litidionite (CuNaKSi4O10), (001) slab, 2 O termination above NaCu, from the bulk band edges
functional: DFT-r2SCAN
electron affinity: 4.56 eV

sodalite-type Mg4P6N12S, vacancy on the nitrogen sublattice (VN), optimal growth conditions for forming the defect
functional: r2SCAN with HSE06 band edges
energy of formation for net charge +3 with the electron chemical potential at the VBM: -1.38 eV
energy of formation for net charge +2 with the electron chemical potential at the VBM: -0.63 eV
energy of formation for net charge +1 with the electron chemical potential at the VBM: -0.24 eV
energy of formation for net charge 0 with the electron chemical potential at the VBM: 2.90 eV
energy of formation for net charge -1 with the electron chemical potential at the VBM: 6.25 eV
energy of formation for net charge -2 with the electron chemical potential at the VBM: 12.49 eV

orthorhombic GaInS3 (Cmc21, No. 36), sulfur self-interstitial (S_i), optimal growth conditions for forming the defect
functional: r2SCAN+rVV10 with HSE06 band edges
energy of formation for net charge +4 with the electron chemical potential at the VBM: -0.18 eV
energy of formation for net charge +3 with the electron chemical potential at the VBM: -0.20 eV
energy of formation for net charge +2 with the electron chemical potential at the VBM: -0.21 eV
energy of formation for net charge +1 with the electron chemical potential at the VBM: 0.33 eV
energy of formation for net charge 0 with the electron chemical potential at the VBM: 1.34 eV
energy of formation for net charge -1 with the electron chemical potential at the VBM: 4.47 eV

marcasite LiO2 (Pnnm), (001) surface, ending in half a plane of LiO2 over LiO2
functional: DFT-r2SCAN
vertical relaxation of surface oxygen (negative towards the centre of the slab): -0.05 Å
vertical relaxation of surface lithium (negative towards the centre of the slab): -0.21 Å

triclinic SrBi6O20P4 (P-1, No. 2), oxygen self-interstitial (O_i), optimal growth conditions for forming the defect
functional: r2SCAN with HSE06 band edges
formation energy with the Fermi level at midgap: 2.21 eV

rhombohedral InZnPS (R3m, No. 160), tin dopant on an indium site (SnIn), optimal growth conditions for forming the defect
functional: r2SCAN with HSE06 band edges
remark: further charges may be stable
energy of formation for net charge +1 with the electron chemical potential at the VBM: -0.87 eV
energy of formation for net charge -1 with the electron chemical potential at the VBM: 2.83 eV

wurtsalt ZrZnN2, nitrogen-on-zinc antisite defect (NZn)
functional: r2SCAN with HSE06 band edges
double acceptor level (1−/2−) above Ev: 1.91 eV
double acceptor level (1−/2−) below Ec: 1.30 eV
triple acceptor level (2−/3−) above Ev: 1.99 eV
triple acceptor level (2−/3−) below Ec: 1.22 eV

monoclinic ScNiLa2O6 (010) surface (P21/c, No. 14), O termination above O and La2NiScO2
functional: r2SCAN+U
surface energy per unit area: 1.29 J m-2

BeZnSn2As4 (I-42m), (001) surface, ending in half a plane of BeZn over 2 As, from the bulk band edges
functional: DFT-r2SCAN
ionisation energy: 5.24 eV

Zn3Se2S (Cc), S on Se's site, site 4a at 0.38 0.25 0.63, in the growth that favours it most
functional: r2SCAN with HSE06 band edges
energy of formation for net charge 0 with the electron chemical potential at the VBM: 0.06 eV

monoclinic Zr3Ca2O8 (C2/m, No. 12), zirconium self-interstitial (Zr_i)
functional: r2SCAN with HSE06 band edges
remark: further charges may be stable
donor level (1+/0) above Ev: 4.57 eV
donor level (1+/0) below Ec: 0.83 eV

tetragonal BeZnSe2 (I-42d, No. 122), aluminum dopant on a beryllium site (AlBe), optimal growth conditions for forming the defect
functional: r2SCAN with HSE06 band edges
energy of formation for net charge +1 with the electron chemical potential at the VBM: -1.53 eV
energy of formation for net charge 0 with the electron chemical potential at the VBM: 1.92 eV
energy of formation for net charge -1 with the electron chemical potential at the VBM: 4.66 eV

orthorhombic BiHSe2O6 (100) surface (Cmc21, No. 36), 2 O termination above BiHSe2O2, from the bulk band edges
functional: r2SCAN+rVV10
electron affinity: 2.21 eV

tetragonal Zn4CdSe5 (I-4m2, No. 119), selenium-on-cadmium antisite defect (SeCd)
functional: DD-RSH-CAM
remark: further charges may be stable
double donor level (2+/1+) above Ev: 0.35 eV
double donor level (2+/1+) below Ec: 2.35 eV
donor level (1+/0) above Ev: 0.69 eV
donor level (1+/0) below Ec: 2.02 eV
transition level (0/2−) above Ev: 2.12 eV
transition level (0/2−) below Ec: 0.58 eV

CaPdP2O7 (Imma), Ca vacancy, in the growth that favours it most
functional: r2SCAN with HSE06 band edges
remark: further charges may be stable
energy of formation for net charge -2 with the electron chemical potential at the VBM: 3.23 eV

cubic TbB6 (111) surface (Pm-3m, No. 221), 3 B termination above Tb
functional: DFT-r2SCAN
surface energy per unit area: 1.45 J m-2

orthorhombic CuYBaSe3 (Cmcm, No. 63), cobalt dopant on a copper site (CoCu)
functional: DFT-HSE06
donor level (1+/0) above Ev: 1.01 eV
donor level (1+/0) below Ec: 0.77 eV

orthorhombic SnAu2BaS4 (010) surface (C2221, No. 20), Ba termination above 2 S, from the bulk band edges
functional: DFT-HSE06
ionisation energy: 3.54 eV

Ba4In2Te2S5 (P4/mbm), (101) surface, ending in Ba over Te, from the bulk band edges
functional: DFT-HSE06
electron affinity: 1.62 eV

orthorhombic V2SrO5 (001) surface (Pmmn, No. 59), 2 O termination above Sr
functional: r2SCAN+U
local magnetic moment of the topmost V atoms: 0.69 μ_B

Sr3P6O6N8 (P-3), C on O's site
functional: r2SCAN with HSE06 band edges
transition level (4+/3+) above Ev: 0.15 eV
transition level (4+/3+) below Ec: 5.86 eV
triple donor level (3+/2+) above Ev: 0.48 eV
triple donor level (3+/2+) below Ec: 5.53 eV
double donor level (2+/1+) above Ev: 0.88 eV
double donor level (2+/1+) below Ec: 5.13 eV

orthorhombic WO3 (Pbcn, No. 60), hydrogen interstitial (H_i)
functional: r2SCAN with HSE06 band edges
donor level (1+/0) above Ev: 2.88 eV
donor level (1+/0) below Ec: 0.00 eV

tetragonal Au2SrS2 (I41/amd, No. 141), gold-on-strontium antisite defect (AuSr)
functional: r2SCAN+rVV10 with HSE06 band edges
zero-phonon line for electron capture in charge state +1: 1.48 eV
dFC (electron capture, initial charge state +1): 0.78 eV
peak photon energy emitted if electron capture by the +1 charge state is radiative: 0.70 eV
emission FWHM at 300 K for electron capture in charge state +1: 0.48 eV

breyite (CaSiO3), vacancy on the calcium sublattice (VCa), Wyckoff 2i, at 0.41 0.77 0.35 in direct coordinates
functional: DFT-HSE06
double donor level (2+/1+) above Ev: 0.14 eV
double donor level (2+/1+) below Ec: 6.46 eV
donor level (1+/0) above Ev: 0.70 eV
donor level (1+/0) below Ec: 5.90 eV
acceptor level (0/1−) above Ev: 1.48 eV
acceptor level (0/1−) below Ec: 5.13 eV